Simulation summary

## AlF3 adsorbed on Al-terminated γ-TiAl(110)
r²SCAN+rVV10//rev-vdW-DF2 results
remark: the same calculation in rev-vdW-DF2 missed its lab check on binding energies; the slab's lower magnetic state isn't used
ΔG_ads (harmonic approximation, 200 °C, 10 Pa): -1.22 eV
ΔG_ads (harmonic approximation, 300 °C, 10 Pa): -0.96 eV
ΔG_ads (harmonic approximation, 400 °C, 10 Pa): -0.72 eV

## gaseous RuCp, name: (cyclopentadienyl)ruthenium
ωB97X-D3(BJ) results
zero-point energy: 2.238 eV

## BPSG (Si28B6P4O75 model, Si:B:P = 14:3:2), reaction P-O + HF → P-F + H-O of one molecule with one P-O bond, local environment of one typical 1.57 Å bond: 4 O around the attacked P, 1 P and 1 Si around the departing O, with a 134° bond angle at the latter
r²SCAN on r²SCAN+rVV10 geometries results
remark: barely checked against measurements; the glass is a bond-switching model; other bonds change too; probably about 0.2 eV too low, to judge by coupled cluster on molecules; the highest of 2 saddles; the H passes by way of another atom; a higher saddle may lie on the way
transition-state energy relative to the gas-phase molecule and pristine glass: 1.00 eV
barrier to reaction from the molecule's energetically most favourable state beside the bond: 1.52 eV

## perovskite SrTiO3 with 1 La and 1 Na both substituting for Sr per 4 formula units, lowest arrangement found, stress-free, space group Amm2, pseudocubic axes a ≤ b ≤ c
LDA results
remark: not checked against measurements; functionals disagree on how polar it is; the soft mode is very sensitive to the pseudopotentials; the cell is polar, so this may be a frozen ferroelectric's response; omits the quantum motion that keeps real SrTiO3 non-polar; includes local shifts around the defects
formal-charge ionic polarization: 1.4 μC/cm²

## silicon, single vacancy (Vac_Si), spin magnetic moments of 0 and 1 μB in charge states +2 and +1, respectively
HISS results
remark: may be wrong, to judge by measurements; this method missed its lab check
(2+/+) double donor level above the valence band: 0.17 eV
(2+/+) double donor level below the conduction band: 1.25 eV

## vitreous Al3O3N, reaction Al-O + H2O → Al-OH + H-O of one molecule with one Al-O bond, for a single 1.74 Å bond selected for its low transition-state energy, attacked Al coordinated by 3 O and 1 N, leaving O by 3 Al at 117° and 126° to that bond
rev-vdW-DF2 on r²SCAN+rVV10 geometries results
remark: barely checked against measurements; a learned potential made the glass; other bonds change too; probably about 0.2 eV too low, to judge by coupled cluster on molecules; the search is unsure in glasses with a metal; the attacked bond doesn't fully break
transition-state energy relative to the gas-phase molecule and pristine glass: 0.44 eV

## single Ir adatom on 2 ML pseudomorphic Rh/Ir(111)
PBEsol results
remark: not checked against measurements; functionals disagree on its spin; the added element's arrangement is assumed
minimum activation energy for surface diffusion by hopping: 0.375 eV

## O-transfer channel of the gas-phase MoO2I2 + CO reaction leading to MoOI2 + CO2
ωB97X-D3(BJ) results
Hirshfeld charge q(Mo) in the first product: 0.60 e
length of the newly formed C–O bond in the second product: 1.16 Å
MBO of the newly formed C–O bond in product 2: 2.11
partial atomic charge of carbon in the second product (Hirshfeld method): 0.35 e

## the reaction CH2CH* → C2H2* + H* on Si-terminated PtSi(011) (axes b < a < c)
rev-vdW-DF2 results
remark: not checked against measurements
reaction energy relative to isolated adsorbed species, without coadsorbate interactions: -0.04 eV

## the gas-phase reaction TaCl4(NMe2) → TaHCl4 + MeN=CH2
transition-state theory on PBE0-D3(BJ) results
remark: not checked against measurements; the saddle lies below the separated products
log10(k∞/s⁻¹) at 200 °C: -8.1
log10(k∞/s⁻¹) at 300 °C: -4.4
log10(k∞/s⁻¹) at 400 °C: -1.8

## gallium nitride, vacancy–Sn defect pair (Vac_Ga–Sn_Ga), charge -1, spin 1/2, about C1 symmetry, nucleus: N with 4 Ga at 1.94 to 1.96 Å, 2.97 Å from the atom with the most spin, the higher in isotropic coupling's size of 2 such
r²SCAN on HSE06 geometries results
¹⁴N nuclear quadrupole coupling constant: -0.06 MHz
atomic spin population (Voronoi partitioning): 0.040 electrons

## reaction N2H4* → NH2NH* + H* on Ru(0001) precovered with 0.6 cymene per nm², 1.59 nm² cell, cymene: p-cymene
rev-vdW-DF2 results
remark: this method missed its lab check on clean surfaces' barriers; any barrier to entering the layer is left out
transition-state level on the energy profile, with the gas-phase reactant as zero: -0.62 eV

## indium phosphide, substitutional Cu impurity at the In site (Cu_In), most stable configuration of each charge state
r2SCAN results
(0/-) acceptor level above the valence band: 0.19 eV
linear pressure coefficient of ε(0/-1) − E_VBM: -1 meV/GPa
∂(E_CBM − ε(0/-1))/∂P: 86 meV/GPa
experiment: InP (F-43m): defect level above the valence band 0.06 eV (for Cu, acceptor)

## N_O in amorphous In-Ga-Zn-O (In:Ga:Zn = 5:1:3), site: O, original bond lengths: O–Zn 1.90 and 2.10 Å, O–In 2.11 and 2.15 Å
HISS results
remark: a learned potential made the glass; not checked against measurements, and a related check on crystals missed; a single hole may be bound too weakly; one site in one model
effective Hubbard correlation energy U of the defect: 0.13 eV

## transition state for diffusion of H into the Ru/Si-terminated CsCl-type RuSi(110) surface, H coverage 1.4 atoms/nm², between the most stable subsurface sites at depths of up to 2.15 Å and 2.15–4.3 Å
rev-vdW-DF2 results
H vibrational frequency (lower of two transverse modes, frozen lattice): 1151 1/cm
frequency ν of the stiffer of the two H vibrations perpendicular to the diffusion path, host held fixed: 1456 1/cm

## wurtzite Al0.67Sc0.33N with Ga on 16.7% of the cation sites, (0001) film at +1% biaxial strain, one quasi-random Al24Sc16Ga8N48 cell, uniform polarization reversal through the layered hexagonal structure
LDA results
remark: not checked against measurements
ferroelectric switching barrier: 166.6 meV per formula unit
energy of the switched state referenced to the as-built state, dopants staying on the same sites: 2.6 meV per formula unit

## decomposition of surface-bound SiICH3 to surface-bound CH3 and SiI on silicon-terminated tetragonal MoSi2(112)
rev-vdW-DF2 results
remark: this method missed its lab check; the surface itself rearranges
activation barrier relative to the adsorbed reactant: 1.18 eV

## dissociative attachment of a free electron to ZrCl3(NCO) (gas phase, products ZrCl2(NCO)⁻ and Cl)
PBE0-D3(BJ)//ωB97X-D3(BJ) results
remark: not checked against measurements; a ground state's spin is unsure
thermodynamic threshold energy at 0 K: 3.58 eV

## Al-Ca compound Al4Ca in I4/mmm, tetragonal, native Al interstitial (Al_i)
PBEsol results
remark: the same calculation in r2SCAN missed its lab check on diffusion in compounds
Em in the basal plane: 0.56 eV
activation energy for diffusion in the basal plane (formation + migration), stoichiometric crystal at 300 °C: 2.20 eV
c-axis migration barrier: 0.63 eV
activation energy for diffusion along c (formation + migration), stoichiometric crystal at 300 °C: 2.28 eV

## gas-phase reaction ZnHI → ZnI + H
PBE0-D3(BJ) results
Zn-H bond length to the leaving ligand in the reactant: 1.514 Å
total Mayer-Wiberg bond order to the leaving ligand: 0.61
k_rel (relaxed force constant) of the bond undergoing dissociation: 232 N/m
net charge on the dissociating ligand in the undissociated reactant from Bader analysis: -0.30 e
vertical bond dissociation energy, electronic energy only: 321 kJ/mol

## the gas-phase dissociative ionization e⁻ + CoHF → CoF + H⁺ + 2 e⁻
r²SCAN-D4//ωB97X-D3(BJ) results
remark: not checked against measurements; a ground state's spin is unsure
thermodynamic threshold energy at 0 K: 16.46 eV

## Al(N(CH3)2)3 adsorbed on Al-terminated θ-CuAl2(001)
rev-vdW-DF2 results
remark: this method missed its lab check
surface binding energy of the adsorbate, Eb (negative if bound): -2.69 eV
ΔE_form (ref. Al(s), CH4(g), NH3(g), H2(g)): 2.29 eV

## the reaction CH3CH2CH2CH* → CH3CH2CH2C* + H* on Al/Sc-terminated Al3Sc(111)
rev-vdW-DF2 results
remark: this method missed its lab check
activation barrier relative to the adsorbed reactant: 1.23 eV

## a-InGaZnO (In:Ga:Zn = 1:1:4), O atom (bonded to 1 In and 3 Zn at 1.92 to 2.19 Å) (the higher in coupling of 2 such), non-defective cell, melt-quench realization 3
HSE06 on r²SCAN geometries results
remark: such values missed their lab check; a learned potential made the glass
C_Q(¹⁷O): 3.71 MHz

## isolated neutral Rb–Xe atom pair, lowest electronic state identified
scalar-relativistic r²SCAN results
energy of the HOMO with the atoms 0.7 Å apart: -3.16 eV
energy of the HOMO with the atoms 0.8 Å apart: -2.76 eV
energy of the HOMO with the atoms 0.9 Å apart: -2.48 eV
energy of the HOMO with the atoms 1 Å apart: -2.19 eV
energy of the HOMO with the atoms 1.1 Å apart: -2.86 eV
energy of the HOMO with the atoms 1.2 Å apart: -3.03 eV

## aqueous cleavage of the Si-N bond of Si(NH2)2-NH in the ring Si(NH2)2NH(SiH2NH)2 (a cluster model of silicon nitride) by F⁻, 3 added explicit waters, c(etchant) = 1 mol/L, along the associative path
LC-ωPBE-D3(BJ)/SMD//B3LYP-D4 results
remark: this method missed its lab check; ωB97M-V's Si-N barriers are far below those from measured etch rates
maximum Gibbs energy rise from the reactants or any minimum to a later transition state at 25 °C: 83.4 kJ/mol
log10 of the per-bond transition state theory rate in s⁻¹ at 25 °C in 1 M etchant: -1.8

## MoH2Cp2 adsorbed on Mo(110)
RPBE//rev-vdW-DF2 results
remark: the same calculation in rev-vdW-DF2 missed its lab check; some starts fell apart, so it may be short-lived
surface binding energy of the adsorbate, Eb (negative if bound): -0.87 eV
formation energy with Mo(s), CH4(g) and H2(g) as reference states: 12.24 eV

## (0001) surface of β-Si3N4 bearing 6.0 NH2 and 6.0 NH per square nanometer, band of the symmetric Mo-Cl stretch of Cl bonded to Mo (one mode per cell) at the reacting site after the step N-H* + MoCl5 → N-MoCl4* + HCl, cell area 1.5 nm²
rev-vdW-DF2 results
remark: not checked against measurements; the product may have lower forms; less sure, as it couples to atoms that were held
infrared intensity per cell for polarization perpendicular to the surface: 7.5 km/mol

## reaction Hf(N(CH3)2)4(NH)* → Hf(N(CH3)2)4* + NH* on Hf/N-terminated HfN(100)
r²SCAN+rVV10//rev-vdW-DF2 results
remark: this method puts whole depositions too far uphill; the program warned about an electronic state
reaction energy relative to isolated adsorbed species, without coadsorbate interactions: 1.97 eV

## Ru in place of one Si atom 3.0 Å below the Si-terminated NiSi2(111) surface, Ru relaxes off the site
rev-vdW-DF2 results
remark: this method missed its lab check on pure metals
Ru_Si defect formation energy with chemical potentials from solid Ru and solid Si: 0.42 eV
energy of segregation from the corresponding site 4.6 Å deep to this site (negative if favorable): 0.20 eV

## substitutional Si on the Se site in freestanding 2H-MoSe2 monolayer
HSE06 results
remark: depends on the cell's size; such values missed their lab check
(+/0) donor level above the valence band: -0.19 eV
(+/0) donor level below the conduction band: 2.16 eV
charge-state transition energy E(+1/0) on the absolute vacuum scale: -5.91 eV

## α-cristobalite SiO2(101) surface with a single-silanol density of 4.9 nm⁻², reaction O-Mo(NtBu)2(NMe2)* + H2S → O-Mo(NtBu)2(SH)* + HNMe2 (co-reactant's ligand exchange; following O-H* + Mo(NtBu)2(NMe2)2 → O-Mo(NtBu)2(NMe2)* + HNMe2; the grafted Mo is bonded to one O of the surface), 1.63 nm² surface cell
transition-state theory on HSE06-D3(BJ)//r²SCAN+rVV10 results
remark: r2SCAN+rVV10 missed its lab check on barriers; the products lie above the transition state
log rate (base 10, s⁻¹ per free site) with the gas at 1 Torr as the initial state, at 100 °C: 4.0
log rate (base 10, s⁻¹ per free site) with the gas at 1 Torr as the initial state, at 200 °C: 3.5
log rate (base 10, s⁻¹ per free site) with the gas at 1 Torr as the initial state, at 300 °C: 3.2
log rate (base 10, s⁻¹ per free site) with the gas at 1 Torr as the initial state, at 400 °C: 3.1
log k (base 10, s⁻¹) relative to an intermediate as the starting state, T = 100 °C: 5.7
log k (base 10, s⁻¹) relative to an intermediate as the starting state, T = 200 °C: 7.0